compound; case; method; remark; result
the aqueous cleavage of the Si-O bond of SiF3-OH by acid hydrolysis with H3O⁺; 3 further explicit waters, etchant at 1 mol/L, associative path; PBE0-D3(BJ)/SMD//B3LYP-D4; "this method missed its lab check; probably too high, as the hydronium must stay beside the bond"; "Gibbs free energy barrier at 25 °C (largest rise from the reactants or any preceding minimum) 66.3 kJ mol⁻¹; log₁₀(k_TST/s⁻¹) per bond (25 °C, [etchant] = 1 M) 1.2"
the aqueous oxidation of the Si-Si bond of SiH(SiH3)F-SiH3 (a cluster model of silicon) by H2O2; 3 further explicit waters, etchant at 1 mol/L, multistep oxidation; ωB97M-V/C-PCM//B3LYP-D4; this method missed its lab check; "Gibbs free energy barrier at 25 °C (largest rise from the reactants or any preceding minimum) 83.8 kJ mol⁻¹; log₁₀(k_TST/s⁻¹) per bond (25 °C, [etchant] = 1 M) -1.9"
the aqueous cleavage of the Si-N bond of Si(NHSiH3)2(NH2)-NH2 (a cluster model of silicon nitride) by HF2⁻; 3 further explicit waters, etchant at 1 mol/L, an alternative to the lowest path found, associative path; PBE0-D3(BJ)/SMD//B3LYP-D4; "this method missed its lab check; ωB97M-V's Si-N barriers are far below those from measured etch rates"; Gibbs free energy barrier at 25 °C (largest rise from the reactants or any preceding minimum) 41.8 kJ mol⁻¹
aqueous cleavage of the Si-Si bond of SiH3-SiH3 (a cluster model of silicon) by HF2⁻ with NH4⁺; +3 explicit H2O, [preassociated etchant] = 1 M, direct path, no adduct, not the lowest found; ωB97M-V/C-PCM//B3LYP-D4; this method missed its lab check; Gibbs free energy barrier at 25 °C (largest rise from the reactants or any preceding minimum) 108.6 kJ mol⁻¹
cleavage of the Zr–O bond by aqueous F⁻ in the Zr(OH)2F-OZr(OH)3 cluster model of ZrO2; explicit solvation by 3 further H2O, 1 mol dm⁻³ etchant, mechanism in which the metal first coordinates the new ligand; PBE0-D3(BJ)/SMD//B3LYP-D4; "this method missed its lab check; the metal has fewer neighbors than in many solids, so may react far more easily than its film; the metal may hold too few waters; ωB97M-V's barriers on metals are below measured ones; forms with a further bridge, which can be much lower, were left out"; "Gibbs free energy barrier at 25 °C (largest rise from the reactants or any preceding minimum) 50.8 kJ mol⁻¹; log₁₀(k_TST/s⁻¹) per bond (25 °C, [etchant] = 1 M) 3.9"
Si-H bond breaking in Si(OH)F2-H (etch species: OH⁻, solvent: water); with 3 extra explicit water molecules and 1 M etchant, via an associative route; r2SCAN-D4/SMD//B3LYP-D4; this method missed its lab check; "Gibbs free energy barrier at 25 °C (largest rise from the reactants or any preceding minimum) 58.5 kJ mol⁻¹; log₁₀(k_TST/s⁻¹) per bond (25 °C, [etchant] = 1 M) 2.5"
cleavage of the Sn–O bond by aqueous HF2⁻ in the Sn(OH)3-OSn(OH)3 cluster model of SnO2; no further explicit waters, etchant at 1 mol/L, an alternative to the lowest path found, a path on which the metal first binds the new group; r2SCAN-D4/SMD//B3LYP-D4; "this method missed its lab check; the metal has fewer neighbors than in many solids, so may react far more easily than its film; the metal may hold too few waters; with so few waters the separated reactants lie too high, so the etchant seems too reactive; ωB97M-V's barriers on metals are below measured ones; forms with a further bridge, which can be much lower, were left out"; Gibbs free energy barrier at 25 °C (largest rise from the reactants or any preceding minimum) 107.4 kJ mol⁻¹
B-O hydrolysis step in the dissolution of borosilicate glass by liquid water (cluster model B(OH)2-OSi(OH)3); alternative associative route rather than the lowest found, in neat water with 3 additional explicit waters; PBE0-D3(BJ)/SMD//B3LYP-D4; this method missed its lab check; Gibbs free energy barrier at 25 °C (largest rise from the reactants or any preceding minimum) 51.6 kJ mol⁻¹
the aqueous oxidation of the In-As bond of In(OH)2(H2O)-AsH2 (a cluster model of InAs) by H2O2; 3 further explicit waters, etchant at 1 mol/L, an alternative to the lowest path found, multistep oxidation; PBE0-D3(BJ)/SMD//B3LYP-D4; "this method missed its lab check; the metal has fewer neighbors than in many solids, so may react far more easily than its film; the metal may hold too few waters; ωB97M-V's barriers on metals are below measured ones"; Gibbs free energy barrier at 25 °C (largest rise from the reactants or any preceding minimum) 109.2 kJ mol⁻¹
NH3-assisted hydrolysis of the Si–Si bond in the silicon cluster model Si(SiH3)F2-SiH3 in aqueous solution; with 3 extra explicit water molecules and 1 M etchant, via an associative route; DLPNO-CCSD(T)/CBS//B3LYP-D4 plus ωB97M-V/SMD solvation; this method missed its lab check; "Gibbs free energy barrier at 25 °C (largest rise from the reactants or any preceding minimum) 47.6 kJ mol⁻¹; log₁₀(k_TST/s⁻¹) per bond (25 °C, [etchant] = 1 M) 4.4"
aqueous cleavage of the Si-O bond of SiF2-O in the ring SiF2O(SiH2O)3 (a cluster model of SiO2) by water (helped by H3PO4); with 3 extra explicit water molecules and 1 M etchant, via an associative route; r2SCAN-D4/SMD//B3LYP-D4; this method missed its lab check; "Gibbs free energy barrier at 25 °C (largest rise from the reactants or any preceding minimum) 47.1 kJ mol⁻¹; log₁₀(k_TST/s⁻¹) per bond (25 °C, [etchant] = 1 M) 4.5"
Si–Si bond rupture in aqueous medium with HF as the etching species (silicon represented by the cluster SiH2(SiH3)–SiH3); no further explicit waters, etchant at 1 mol/L, direct path with no adduct; ωB97M-V/SMD//B3LYP-D4; this method missed its lab check; "Gibbs free energy barrier at 25 °C (largest rise from the reactants or any preceding minimum) 187.7 kJ mol⁻¹; log₁₀(k_TST/s⁻¹) per bond (25 °C, [etchant] = 1 M) -20.1; log_10 of the second-order transition-state theory rate constant per bond in M⁻¹ s⁻¹ (25 °C, dilute limit) -20.1"
the aqueous cleavage of the Si-H bond of Si(GeH3)2(SiH3)-H (a cluster model of SiGe) by HF; 3 further explicit waters, etchant at 1 mol/L, associative path; PBE0-D3(BJ)/SMD//B3LYP-D4; this method missed its lab check; "Gibbs free energy barrier at 25 °C (largest rise from the reactants or any preceding minimum) 83.9 kJ mol⁻¹; log₁₀(k_TST/s⁻¹) per bond (25 °C, [etchant] = 1 M) -1.9"
the aqueous cleavage of the Sn-O bond of Sn(OH)3-OSn(OH)3 (a cluster model of SnO2) by acid hydrolysis with H3O⁺; 6 further explicit waters, etchant at 1 mol/L, hydrolysis; ωB97M-V/SMD//B3LYP-D4; "this method missed its lab check; the metal has fewer neighbors than in many solids, so may react far more easily than its film; the metal may hold too few waters; ωB97M-V's barriers on metals are below measured ones; forms with a further bridge, which can be much lower, were left out"; "Gibbs free energy barrier at 25 °C (largest rise from the reactants or any preceding minimum) 42.6 kJ mol⁻¹; log₁₀(k_TST/s⁻¹) per bond (25 °C, [etchant] = 1 M) 5.3"
Si-Ge bond breaking by HF(aq) in SiGe modeled as a SiH2(OH)-Ge(SiH3)3 cluster; with 3 extra explicit water molecules and 1 M etchant, via an associative route; ωB97M-V/C-PCM//B3LYP-D4; "this method missed its lab check; ωB97M-V's barriers for Ge and SiGe are far above those from measured etch rates"; "Gibbs free energy barrier at 25 °C (largest rise from the reactants or any preceding minimum) 66.2 kJ mol⁻¹; log₁₀(k_TST/s⁻¹) per bond (25 °C, [etchant] = 1 M) 1.2"
reaction in water of the OH⁻ anion with the silicon nitride model compound Si(NH2)3-NH2 to break the Si–N bond; with 3 extra explicit water molecules and 1 M etchant, via an associative route; ωB97M-V/SMD//B3LYP-D4; "this method missed its lab check; ωB97M-V's Si-N barriers are far below those from measured etch rates"; "Gibbs free energy barrier at 25 °C (largest rise from the reactants or any preceding minimum) 70.4 kJ mol⁻¹; log₁₀(k_TST/s⁻¹) per bond (25 °C, [etchant] = 1 M) 0.5; log_10 of the second-order transition-state theory rate constant per bond in M⁻¹ s⁻¹ (25 °C, dilute limit) 0.5"